First-principles data

| compound | case | functional | remark | result |
|---|---|---|---|---|
| adsorbate-free CoSi2(111) cut to expose an intact Si-Co-Si sandwich layer | surface Co atom (bonded to 7 Si, and to C of the adsorbate; 0.5 Å below the adsorbate-free surface's top heavy atom) beside reacted CF2 (split into CF (on Co and Si) and F (on Si)), adsorption density 0.91 nm⁻² | r2SCAN on r2SCAN+rVV10 geometries | other products may be lower | Bader charge of Co (ground state) -0.67 e; Bader charge of Co (with the core hole, counting its charge) -0.47 e |
| bare Co(0001) slab | surface Co atom (bonded to H and 9 Co, and to S of the adsorbate; 0.2 Å above the adsorbate-free surface's top heavy atom; one of 2 alike) beside reacted H2S (split into S (on Co) and 2 × H (on Co)), adsorption density 1.19 nm⁻² | r2SCAN on r2SCAN+rVV10 geometries | other products may be lower | Bader charge of Co (ground state) 0.19 e; Bader charge of Co (with the core hole, counting its charge) 0.05 e; local spin moment of Co (ground state) 1.70 μB; local spin moment of Co (with the core hole) 0.35 μB |